Simulation summary

We ran r²SCAN+rVV10 with PBEsol's Born charges and ε∞ on rutile TiO2 with 2 Zn for Ti and 4 Sb for Ti in 12 formula units (lowest arrangement found, stress-free, space group Cmmm, the ideal rutile cell's axes a ≤ b, single domain at 0 K and fixed strain) (remark: this method missed its lab check; undoped rutile TiO2 comes out much too soft) and found that its directionally averaged static relative permittivity ε$_{r}$ is 27.9, its static dielectric constant along a is 22.5, its static κ along the b axis is 22.5 and its static dielectric tensor component ε$_{cc}$ is 38.7. When the gas-phase AlF$_{3}$ + In(CH$_{3}$)$_{3}$ ligand-exchange product complex before dissociation into Al(CH$_{3}$)F$_{2}$ and In(CH$_{3}$)$_{2}$F (2S+1 = 1) is calculated with ωB97X-D3(BJ), the r_Al–F (bond cleaved in the reaction) is 1.77 Å, the Al-F MBO (bond broken on reaction) is 0.71, the r_In–C (bond cleaved in the reaction) is 4.63 Å, the In-C MBO (bond broken on reaction) is 0.00, the r_Al–C (bond formed during the reaction) is 1.93 Å and the Mayer bond order of the Al–C bond formed in the reaction is 1.11. When a free-standing 1.12 nm thick (101) film of copper dialuminide (I4/mcm, #140) (18 atomic layers thick, terminated on each side by Al 0.34 Å above the next Cu plane before relaxation, ordered top-side F adsorption at 4.3×10¹⁴ atoms/cm², [1$\bar{1}$$\bar{1}$] transport at 300 K) is calculated with RPBE on rescaled r²SCAN geometries (remark: not checked against measurements), the ballistic conductance per unit width G/W is 6.59 G₀/nm, the ballistic conductance per unit cross-sectional area is 0.446 ×10¹⁵ S/m², the ballistic conductance per unit area normalised by its bulk value is 0.459 and the σ/σ$_{bulk}$ (same constant τ) is 0.280. When the gas-phase reaction Mo(N(CH3)2)4 + cyclo[NHSiH2NHSiH2] → Mo(NHSiH2NHSiH2N(CH3)2)(N(CH3)2)3 (second reactant: a molecular model of a silazane ring of two Si; surface modeled: silicon nitride) is calculated with ωB97X-D3(BJ) (remark: a structure keeps a stray imaginary mode), the S(TS) − ΣS(isolated starting reactants) at 298 K and 1 bar for step 1 of 2 on the singlet path is -196.4 J/(mol K) and the change in zero-point energy from the free reactants to the transition state of step 1 of 2 on the singlet surface is 11.8 kJ mol⁻¹. We ran hybrid DFT (HSE06) on a La atom occupying a Zr lattice site complexed with a La atom occupying a Zr lattice site (La$_\text{Zr}$–La$_\text{Zr}$) in zirconium orthosilicate (I4$_{1}$/amd, #141) (charge -1, spin 1/2, about Cs symmetry, nucleus: O with 1 Si at 1.61 Å, 1 Zr at 2.09 Å and 1 La at 2.49 Å, 4.53 Å from the atom with the most spin) and found that its local p-channel spin population (PAW-sphere projection) is 0.047 electrons. We ran r²SCAN+rVV10 on gadolinium-doped tetragonal Hf$_{0.75}$Zr$_{0.25}$O$_{2}$ (space group P42/nmc) with Gd on 12.5% of its cation sites and compensating vacancies on 3.12% of its O sites (fully relaxed Hf$_{21}$Zr$_{7}$Gd$_{4}$O$_{62}$ supercell, one special quasi-random structure) (remark: not checked against measurements; the cell is held, and may deform if free; nearer to cubic than to tetragonal) and found that its average high-frequency dielectric constant ε$_{∞}$ is 4.76. We ran PBEsol ΔSCF on r²SCAN+rVV10 geometries on a surface Ga atom (bonded to 3 O, and to As of the adsorbate; level with the adsorbate-free surface's top heavy atom; one of 2 alike) beside reacted AsH3 (split into AsH2 (on Ga) and H (on O)) on bare β-Ga2O3(010) (coverage 0.73 per nm²) (remark: its lab check passed, but had no case like this; the surface is metastable, as it has a lower form; its calibration, in a metal, may not carry over; other products may be lower) and found that its Ga 2p3/2 BE (vs. E$_{vac}$ of the adsorbate-free surface, one-point calibration to experiment) is 1122.72 eV. We ran r²SCAN-D4//ωB97X-D3(BJ) on gas-phase ligand exchange between InHF$_{2}$ and AlH$_{3}$ to form InH$_{2}$F and AlH$_{2}$F (remark: not checked against measurements) and found that its heat of reaction ΔH at 298 K is -132.4 kJ mol⁻¹. When a Re atom occupying a B lattice site (Re$_\text{B}$) in cubic boron arsenide is calculated with r²SCAN with HSE06 band edges, the only stable charge state is 0.00 e. We ran ωB97M-V//r²SCAN+rVV10 on the reaction PH2C(CH3)3(g) → PHC(CH3)3* + H* (dissociative adsorption; PHC(CH3)3 goes to the In atom and H to the As atom) at two bonded surface atoms (bare In and bare As) on bare InAs(110) (surface cell area 1.57 nm²) (remark: not checked against measurements) and found that its E$_{ads}$ of the unreacted molecule (negative = bound) is -1.13 eV and its reaction energy with the separated reactants as the zero of energy, to the product is -0.61 eV. When CHCHNCH adsorbate on NiAl(100), Al-terminated is calculated with rev-vdW-DF2, the closest C(ads)–Al(surf) contact is 2.11 Å, the closest N(ads)–Al(surf) contact is 1.95 Å, the intramolecular C–H bond length of the adsorbed species is 1.10 Å, the d(C–C) in the adsorbate is 1.43 Å and the maximum C–N bond distance in the adsorbate is 1.51 Å. We ran PBEsol on r²SCAN+rVV10 geometries on an orthorhombic (Pca2_1) Hf$_{0.5}$Zr$_{0.5}$O$_{2}$(001) ferroelectric capacitor with Mo(110) electrodes at zero bias (8 cation planes thick, ordered alloy, bcc Mo strained to fit the film, abrupt single-domain model, polarization counted from cubic fluorite, with Zr in place of all the outermost cations at its top interface, polarized away from the top interface) (remark: not checked against measurements) and found that its ΔΦ$_{Bn}$ (top interface, vs. stoichiometric interface) is 0.22 eV.